Simulation summary

Formula & Symmetry & System & Theory & Remark & E$_f$ [eV] \\
\hline
K3B2Ta2NbO12 & Amm2 & neutral B interstitial, 40-atom cell, from the pure elements & MACE-MPA-0 (machine-learned potential) & - & 3.02 \\
CGe$_2$Sn$_3$ & P3m1 & neutral germanium vacancy defect ($\mathrm{v_{Ge}}$) (site 2 of 2), vs. pure elements, 24 atoms/cell & GGA-PBEsol & - & 0.75 \\
iron tribromide (FeBr$_3$) & R-3 & neutral bromine interstitial ($\mathrm{Br_{i}}$), 32-site supercell, μ_Br at the Br-rich limit & rev-vdW-DF2 & - & 0.92 \\
InAu7O4 & C2/m & neutral H interstitial, 36-atom cell, from the pure elements & r²SCAN & - & 0.87 \\
VWS4 & P-6m2 & neutral S-on-W antisite, 24-atom cell, from the pure elements & PBE+D3(BJ) & - & 5.70 \\
dolomite-type B$_2$BaO$_6$Ti & - & neutral boron vacancy defect ($\mathrm{v_{B}}$), vs. pure elements, 30 atoms/cell & MACE-MPA-0 (machine-learned potential) & - & 9.23 \\
Ni$_2$Sc$_2$Sn & P4/mbm & neutral tin vacancy defect ($\mathrm{v_{Sn}}$), vs. pure elements, 30 atoms/cell & GGA-PBEsol & - & 3.08 \\
Ge$_2$NiPd$_2$Ru & P-4m2 & neutral nickel vacancy defect ($\mathrm{v_{Ni}}$), vs. pure elements, 24 atoms/cell & LDA & doubtful: it includes the strain energy of another functional's geometry & 0.26 \\
Al$_6$TaTi & Cmmm & neutral tantalum vacancy defect ($\mathrm{v_{Ta}}$), vs. pure elements, 32 atoms/cell & GGA-PBEsol & - & 2.20 \\
diantimony tritelluride (Sb$_2$Te$_3$) & R-3m & neutral antimony antisite on the tellurium site ($\mathrm{Sb_{Te}}$) (6-fold site), 35-site supercell, μ_Te at the Te-rich limit & MACE-MPA-0+D3(BJ) (machine-learned potential) & - & 1.01 \\
rock salt calcium monotelluride & Fm-3m & neutral calcium interstitial ($\mathrm{Ca_{i}}$), 32-site supercell, μ_Te at the Te-rich limit & MACE-MPA-0 (machine-learned potential) & - & 5.88 \\
zinc blende aluminum monophosphide & F-43m & neutral interstitial lithium ($\mathrm{Li_{i}}$), 32-site supercell, μ_P at the P-rich limit & LAK & - & 1.03 \\